{"compound": "amorphous HfO2 with 6.7 × 10¹⁴ F atoms/cm²", "system": "reaction [C4H9S]* + MoO2Cl2 → Cl* + [C4H9S]MoO2Cl at a full inhibitor layer of butanethiol (bound by BuSH + F* → C4H9S* + HF; 4.2 per nm²), less one molecule per cell,, 1.19 nm² periodic slab model", "method": "optB88-vdW//r²SCAN+rVV10", "remark": "not checked against measurements; one patch of a glass that a learned potential made; other bonds change too; the slab has a lower form", "reaction energy with the products still adsorbed, referenced to the separated reactants [eV]": -0.86, "overall reaction energy, separated reactants to separated products [eV]": 0.45}
{"compound": "α-cristobalite SiO2(101) surface with 4.9 Cl atoms per nm²", "system": "reaction MoOCl4 → MoOCl4* (with its Mo=O added across a bond of the surface's Si, which opens), 1.63 nm² periodic slab model", "method": "r²SCAN+rVV10", "remark": "not checked against measurements", "reaction energy with the products still adsorbed, referenced to the separated reactants [eV]": 1.50}
{"compound": "bare TiN(100)", "system": "reaction MoCl5 → MoCl4* + Cl* at a full inhibitor layer of butanoic acid (bound by nPrCOOH → C4H7O2* + ½ H2; 5.6 per nm²), 1.78 nm² cell", "method": "optB88-vdW//r²SCAN+rVV10", "remark": "not checked against measurements; a product has no bond to the surface, and might desorb", "reaction energy with the products still adsorbed, referenced to the separated reactants [eV]": 0.33}